Calculated properties

1. Sb₂Se₂Te (space group R3m), neutral Te vacancy, biaxial ε∥ = +3% on (0001), 35 atoms/cell: PBE+D3(BJ) mean outward relaxation of the nearest neighbours around the defect -0.124 angstrom, maximum host-atom displacement 0.165 angstrom
2. ordered Si₂.₅Ge₀.₅N₄ (space group Pm): HSE06 (remark: doubtful: it includes the strain energy of another functional's geometry) mixing enthalpy with respect to P63/m Ge₃N₄ and P63/m Si₃N₄ 10.59 meV atom⁻¹
3. Ta2NbWO8 (space group P-1): MACE-MPA-0 (machine-learned potential) (remark: doubtful: it relaxed to a cell whose proportions differ from the given one's by over 8%) compression modulus 190 GPa
4. ordered Hf₀.₅Zr₀.₅SiC₂ (space group Cm): r2SCAN+rVV10 cell volume per atom 12.7 A^3/atom
5. FeNbO4 (space group Cmmm), (100) surface, 6.5 Å film: PBEsol (remark: not the ground state) mean density of states in a window of roughly ±0.2 eV centred on EF 0.489 states/eV per atom, spin polarization ratio near the Fermi energy -57.50 %, max. atomic spin moment ms 3.492 Bohr magnetons
6. ordered In₀.₅Ga₀.₃₇₅Al₀.₁₂₅N (space group Cm), neutral In vacancy (site 1 of 4), vs. pure elements, 32 atoms/cell: LDA (remark: doubtful: it includes the strain energy of another functional's geometry) E_f 6.64 eV
7. Bi₄Sb₂Te₉ (space group C2/m): PET-OMAD-S+D3(BJ) (machine-learned potential) compression modulus 43 GPa
8. MgO (space group F-43m), (110) surface, 8.0 Å film: HSE06@PBE VBM depth below vacuum 6.79 eV [experimental value: MgO (Fm-3m): ionisation energy 6.7 eV (MIES)]
9. MnVO₄ (space group Cmmm), neutral Mn vacancy, vs. pure elements, 24 atoms/cell: LDA (remark: doubtful: it includes the strain energy of another functional's geometry) E_f 5.03 eV
10. WMoSTe3 (space group Pm): PBEsol (remark: doubtful: it includes the strain energy of another functional's geometry) formation energy per atom -0.36 eV per atom
11. ordered GeS₀.₅Se₀.₅ (space group Cm): PBEsol unit cell dimension a 6.795 angstrom, lattice constant b 3.839 angstrom, lattice constant c 6.638 angstrom, crystal density 5.200 g/cm³, avg. NN distance rNN 2.590 angstrom, angle between the a and c axes of the conventional cell 109.1 deg
12. YSc2InN4 (space group P2/m), neutral In vacancy, 32-atom cell: PBEsol (remark: doubtful) total spin moment per cell 0.301 Bohr magnetons, max. atomic spin moment ms 0.044 Bohr magnetons
13. hafnium oxide, thin (100)-oriented layer, ≈10 Å thick, O → S substitution at the outermost O sites: PBE VBM depth below vacuum 6.56 eV
14. Cs₅Sr₂Sb₃(100) (space group I4/mmm), 11.7-Å-thick slab: r²SCAN computed minimum direct energy gap 0.543 eV
15. In₃P₂As (space group Imm2), Si on the As site, Si doping level: 11.1%: HSE06 computed largest energy gap near the Fermi level 0.689 eV, computed HOMO-LUMO gap 0.000 eV, max. atomic spin moment ms 0.095 Bohr magnetons
16. vanadium(III) oxychloride (space group Pmmn), 2D slab, layer count 1: LDA+U magnetic moment 0.67 Bohr magnetons per atom
17. ordered Al₀.₅In₀.₅ (space group P4/mmm): r²SCAN (remark: doubtful) mean density of states in a window of roughly ±0.4 eV centred on EF 0.406 states/eV per atom
18. ordered In₀.₅Ga₀.₅Se (space group P3̄m1), 2D slab, 2 layers thick: LDA VBM depth below vacuum 5.61 eV
19. Li₂AgSb(100) (space group Cmcm), 4.0-Å-thick slab: PBE+D3(BJ) electron affinity 2.63 eV
20. NaLaCd₄P₄(100) (space group P2/m), 14.0-Å-thick slab: LDA computed electronic band gap 0.80 eV
21. gallium phosphide(110), 11.7-Å-thick slab: PBE electron affinity 4.14 eV [experimental value: electron affinity 3.45 eV (single crystal, (110) face, cleaved surface, approximate preliminary value, photoemission)]
22. antifluorite diberyllium boride: r²SCAN (remark: doubtful: it includes the strain energy of another functional's geometry) formation energy per atom 0.06 eV per atom [experimental value: formation enthalpy -16.7 kcal/mol (298 K)]
23. NaCl-type scandium monosulfide(001), 7.7-Å-thick slab: PBEsol work function φ 2.93 eV
24. Li₆Hf₂O₇ (space group C2/c), vanadium on the Hf site, 1 of 4 replaced: r²SCAN total spin moment per cell 1 Bohr magnetons, max. atomic spin moment ms 0.971 Bohr magnetons
25. orthorhombic thallium iodide, 2D slab, 2 layers thick: r2SCAN+rVV10 avg. NN distance rNN 3.293 angstrom, vertical distance between the top and bottom atoms 10.08 angstrom, average spacing between neighboring layers 6.438 angstrom
26. HfNCl (space group R-3m), neutral Hf vacancy, under +1.6% of biaxial strain in the (0001) plane (on the ordered crystal's own axes), 24-atom cell, from the pure elements: LDA (remark: doubtful: it includes the strain energy of another functional's geometry) E_f 12.69 eV
27. GaFe₃O₆ (space group R3): PET-OMat-S (machine-learned potential) Hill shear modulus 83.38 GPa, polycrystalline Young's modulus (Hill) 217.9 GPa, maximum zone-centre vibrational frequency of the computational cell 627.7 cm^-1, mixing enthalpy with respect to R3̄c Fe₂O₃ and R3̄c Ga₂O₃ -3.670 meV atom⁻¹, VRH Poisson's ratio 0.307, aggregate compressional wave velocity VP 7.522 km s⁻¹
28. titanium dioxide (space group Pnma), F on the O site (3-fold site), F doping level: 6.25%: RPBE (remark: doubtful) total spin moment per cell 0.143 Bohr magnetons, max. atomic spin moment ms 0.033 Bohr magnetons
29. loellingite iron diarsenide(010), 17.6-Å-thick slab: rSCAN (remark: doubtful) VBM depth below vacuum 5.12 eV
30. CaBe₂Ge₂(100) (space group P4/nmm), 6.0-Å-thick slab: PW91 mean density of states in a window of roughly ±0.2 eV centred on EF 0.396 states/eV per atom
31. ZrPtSi (space group Pnma): SevenNet-l3i5 (machine-learned potential) formation energy per atom -1.17 eV per atom
32. InGaO₃(0001) (space group R3̄), 14.0-Å-thick slab: LDA surface energy per unit area 1.40 J/m2